Neutral In on the P site (site 1 of 4) in ordered In$_{0.25}$Al$_{0.75}$P [Pm] (32-atom cell, from the pure elements) was studied in HSE06 hybrid DFT (remark: doubtful: it includes the strain energy of another functional's geometry), where its formation energy equals 4.10 eV.
Within HSE06 hybrid DFT, substitutional C on the O site (3-fold site) in M-yttrium tantalate (12.5% C) (remark: doubtful: two programs disagree under PBEsol) is found to have a highest spin moment of any atom of 1.071 Bohr magnetons.
Within rMS-RPBEl, substitutional Ni on the Cr site in W$_3$Cr [Fm$\bar{3}$m] (1 in 8) is found to have a DOS near E$_F$ (about ±0.4 eV) of 0.579 states/eV per atom.
Ba$_2$ZnHg$_3$Al$_2$Ge$_2$ [C2] was studied in r2SCAN meta-GGA, where its DOS near E$_F$ (about ±0.4 eV) equals 0.305 states/eV per atom and its BaZn$_2$AlGe–BaHg$_2$AlGe mixing energy (Imm2 endmembers as reference) equals -17.93 meV atom⁻¹.
A substitutional Ta dopant in 2H-elemental silver (1 in 36) was studied in HISS, where its DOS near E$_F$ (about ±0.4 eV) equals 0.287 states/eV per atom.
A neutral Ga-site vacancy in Mo$_6$PtGa [Pm$\bar{3}$] (32-atom cell) was studied in DFT (PBEsol), where its DOS near E$_F$ (about ±0.4 eV) equals 0.794 states/eV per atom.
Within DFT-LDA, substitutional Pb on the Sb site in NiSnSb [R$\bar{3}$m] (1 in 8) is found to have a DOS near E$_F$ (about ±0.4 eV) of 0.523 states/eV per atom.
W2Ru2CoPdSi6 [Fmm2] was studied in r2SCAN meta-GGA, where its average volume per atom equals 15.3 A^3/atom.
Within HSE06+D3(BJ), ordered HgSe$_{0.75}$S$_{0.25}$ [Pm] is found to have a calculated electronic band gap of 1.85 eV.
Within DFT (PBEsol), a neutral N interstitial in Mn2CoGe [P4/mmm] (32-atom cell, from the pure elements) is found to have a formation energy of -1.34 eV.
Within r2SCAN meta-GGA, a (100) slab of TaW$_2$B$_4$ [Immm] (7.7 Å film) is found to have a surface energy σ of 3.21 J/m2.
ThCr2Si2-type HoFe2Si2 [I4/mmm] was studied in HSE06 hybrid DFT, where its calculated electronic band gap equals 0.00 eV.
Na$_4$PtO$_4$ [I4/m] was studied in HSE06 hybrid DFT (remark: doubtful: a missing or small moment may come from starting with too little spin, or none), where its calculated electronic band gap equals 0.79 eV.
A freestanding sheet of SnPtS$_2$Se$_2$ was studied in HISS+SOC (remark: doubtful: the step to a band edge, which was taken from another method's bands, may not hold here), where its EA equals 4.48 eV.
Within r2SCAN meta-GGA, Hf$_2$CrN$_3$ [I4/mmm] is found to have a magnetic moment of 0.48 Bohr magnetons per atom.
Within DFT-LDA, Lu substituting for Te (site 3 of 3) in α-As2Te3 [C2/m] (1 in 18) is found to have a calculated widest band gap in the vicinity of the Fermi level of 0.388 eV and a calculated energy gap between occupied and unoccupied states of 0.000 eV. Measurements on undoped As2Te3 (monoclinic, C2/m) find a band gap of 1.0 eV (0 K).
Within HSE06 hybrid DFT, a neutral Ca-site vacancy in Ca$_2$Cu$_4$GaSi$_3$ [P$\bar{4}$m2] (30-atom cell, from the pure elements) (remark: doubtful: it includes the strain energy of another functional's geometry) is found to have a formation energy of 3.74 eV.
Within r2SCAN+SOC, SrIrGe$_2$ [C2/c] is found to have a DOS near E$_F$ (about ±0.4 eV) of 0.448 states/eV per atom.
Within TASK, substitutional Ge on the Ga site in K$_2$LiGaF$_6$ [Fm$\bar{3}$m] (1 in 4) is found to have a calculated widest band gap in the vicinity of the Fermi level of 5.099 eV and a calculated energy gap between occupied and unoccupied states of 1.655 eV.
A neutral Sn-site vacancy (site 3 of 3) in Sr$_2$Mg$_3$GaSn$_4$ [P$\bar{4}$m2] (30-atom cell, from the pure elements) was studied in DFT (PBEsol), where its formation energy equals 1.08 eV.
Within SevenNet-l3i5 (machine-learned potential), PtCu$_4$Ga [P$\bar{3}$m1] is found to have a heat of formation of -0.16 eV atom⁻¹.
Within HSE06 hybrid DFT, Se substituting for Br (next to 2 Ca and 1 Mn) in a sheet of Ca2MnBr6 (1 in 18) is found to have an E$_{vac}$ − E$_{VBM}$ of 7.23 eV.
Within r2SCAN meta-GGA, a neutral Ba vacancy in BaCoF6 [R-3m] (32-atom cell, from the pure elements) is found to have a formation energy of 14.30 eV.
Within r2SCAN meta-GGA, neutral Pt on the Ru site in HfRuPtSi$_2$ [I$\bar{4}$m2] (45-atom cell) is found to have a DOS near E$_F$ (about ±0.4 eV) of 0.343 states/eV per atom.